With scalar-relativistic MP2, we obtain for a neutral Cu atom interacting with a neutral As atom in vacuum (lowest-energy electronic solution found, head-on encounter, energy as E_CM) (remark: not checked against measurements) a distance of closest approach at 1 eV of 1.692 Å, a distance of closest approach at 3 eV of 1.606 Å, a distance of closest approach at 10 eV of 1.439 Å, a distance of closest approach at 30 eV of 1.236 Å, a distance of closest approach at 100 eV of 0.997 Å and a distance of closest approach at 300 eV of 0.792 Å.
With rev-vdW-DF2, we obtain for the reaction MoCp2* → Mo(cyclo[CCHCHCHCH])(Cp)* + H* on Mo/N-terminated β-Mo2N(001) a transition-state C–H bond length for the bond being broken of 1.45 Å, an imaginary frequency of the transition state (magnitude, rigid slab) of 657 cm-1, a total net Bader charge of the adsorbed species in the TS geometry of -1.05 e and a ZPE correction to E_a,fwd of -0.19 eV.
Calculations on a 6-atom Cu cluster on hydroxylated monoclinic HfO2(-111), with 2.3 terminal OH and 2.3 bridging OH per nm² (lowest-energy structure found, unreacted with the surface) with r²SCAN+rVV10 (remark: this method missed its lab check) yield an energy per atom to break the cluster up completely into isolated adatoms on the surface of 1.29 eV, a binding energy of one atom to the rest of the adsorbed cluster, relative to an isolated adatom (positive if bound) of 1.41 eV, an energy per atom relative to the bulk metal of 1.43 eV, an E_b/n relative to isolated gas-phase atoms (positive = bound) of 2.71 eV, a splitting energy into 4-atom + 2-atom adsorbed clusters of 0.22 eV and a splitting energy into 3-atom + 3-atom adsorbed clusters of 1.37 eV.
Calculations on the [Al(C2H6O2)(H2O)5]³⁺ complex in water (octahedral, singlet, ligand bound by 1 alcohol OH, protonated at alcohol O and coordinated alcohol O; ligand, in any protonation state: ethylene glycol) with B3LYP-D4/C-PCM with no outer waters yield a length of the O–H bond to the most positive H atom of 0.972 Å, a vibrational zero-point energy of 565.7 kJ/mol and a ligancy of Al of 6.
Calculations on the gas-phase dissociative electron attachment e⁻ + dioxane → C4H7O2⁻ (SMILES [CH]1COCCO1) + H (parent molecule: 1,4-dioxane) with ωB97M-V//ωB97X-D3(BJ) (remark: not checked against measurements) yield a thermochemical threshold E_th(0 K) of 3.75 eV.
With r²SCAN, we obtain for the neutral N vacancy in TaN (#187) (rich limits from the elemental reference phases or the onset of spontaneous vacancy formation, neglecting secondary compound phases) (remark: not checked against measurements; may not be converged with the cell's size) a formation energy under Ta-rich conditions of 2.52 eV and a formation energy under N-rich conditions of 5.17 eV.
With r²SCAN+rVV10, we obtain for the reaction Si-C + H2 → Si-H + H-C of one molecule with one Si-C bond in a-SiCN:H with 39 at.% H (modeled as Si36N22C28H54) (at one 1.85 Å bond picked as typical, with the attacked Si bonded to 1 H, 1 N and 2 C, and the leaving C to 1 H and 3 Si at angles of 106°, 110° and 116° to the bond, with the molecule beside it, before it reacts) (remark: the glass is a bond-switching model) a Bader charge on the attacked Si atom of 2.83 e, a leaving C Bader charge of -2.09 e, a Bader charge on the attacking H atom of the molecule of 0.02 e and a net Bader charge on the transferring H of -0.04 e.
With ωB97M-V//ωB97X-D3(BJ), we obtain for the loss of CO from Ir(CO)4 to give Ir(CO)3 in the gas phase (remark: not checked against measurements) a bond dissociation energy at 0 K of 1.32 eV.
With ωB97M-V//r²SCAN+rVV10, we obtain for Si(nPr)(OMe)3 adsorbed on 4H-SiC(0001), with one OH on each top Si atom (non-dissociative adsorption, θ = 0.56 nm⁻²) (remark: not checked against measurements; an idealized termination) an adsorption energy E_ads (negative = exothermic) of -0.87 eV.
With PBE0-D3(BJ)//ωB97X-D3(BJ), we obtain for the pre-abstraction complex for ScCl3 + SiCl3 → ScCl2 + SiCl4 (gas phase) (2S+1 = 2) (remark: not checked against measurements) an enthalpy relative to the separated reactants at 298 K of -67.8 kJ/mol.
Calculations on 2H-MoSe2 (space group P63/mmc) with N replacing 2.08% of the Se atoms (6.7×10²⁰ cm⁻³) (layered bulk, neutral dopants in a periodic supercell, undoped r2SCAN+rVV10 lattice parameters, without SOC) with r²SCAN on r²SCAN+rVV10 geometries (remark: not checked against measurements; its carriers are neither clearly free nor bound) yield a CBM energy of the doped crystal relative to the pristine CBM, after alignment at the host cores of 0.064 eV, an unfolded spectral weight of the conduction band minimum of 91 %, a N character of the CBM of 0.3 % and a CB edge exchange splitting (minority spin minus majority spin) of 0.013 eV.
With r²SCAN, we obtain for an In atom (bonded to 5 O and 1 H; to 6 O without the defect; 2.20 Å from the defect) at interstitial H (charge -1; as H on metal; nearest metals Zn at 1.7 Å, Zn at 1.8 Å, In at 2.2 Å, Zn at 3.3 Å and Zn at 3.3 Å) in amorphous InZnO_x (In/Zn = 1/1) (remark: such values missed their lab check, which had only other elements; a learned potential made the glass; usually not the lowest form at this charge; includes a lasting rearrangement of the glass) a C_Q(¹¹⁵In) of 61 MHz and a η (EFG) of 0.01.
Calculations on the gas-phase dissociative ionization e⁻ + SiMeEt → SiEt⁺ + CH3 + 2 e⁻ with CCSD(T)//ωB97X-D3(BJ) (remark: not checked against measurements) yield a thermochemical threshold E_th(0 K) of 9.97 eV.
With RPBE, we obtain for a pseudomorphic Re film on Cu(100) (remark: the same calculation in r2SCAN+rVV10 missed its lab check on wetting; a stack has a lower form in a 2×2 cell) a per-atom energy of deposited monolayer 1 relative to the unstrained bulk metal (negative if the film wets the substrate) of 1.27 eV, a ΔE_f (ML 2) per atom vs. unstrained bulk metal of 0.66 eV, a ΔE_f (ML 3) per atom vs. unstrained bulk metal of 0.10 eV, a change in surface free energy from the first ML at 0 K, with the metal chemical potential set to the bulk metal of 3.01 J/m², an E_b(1 ML) = (E_slab + N E_atom − E_ML/slab)/N of 5.78 eV and a ΔE_bury per atom (first ML beneath one substrate layer) of -0.45 eV.
Calculations on an O atom (bonded to 2 In and 2 Zn at 1.92 to 2.30 Å) in non-crystalline InGaZnO4 formed by cooling at 270 kelvin per picosecond (quenched structure 3, no defects) with r²SCAN with semicore states (remark: such values missed their lab check; a learned potential made the glass) yield a ¹⁷O quadrupole coupling C_Q (eQV_zz/h) of 0.89 MHz.
Calculations on the Σ35 (513)[11-2] symmetric tilt grain boundary in fcc Au with LAK + Landauer transport (remark: the same calculation in r2SCAN missed its lab check) yield a specific resistance (resistance × area) of 0.189 fΩ m², an average electron reflection coefficient of 14.4 % and a G/A (Landauer) of 0.7622 ×10¹⁵ S/m².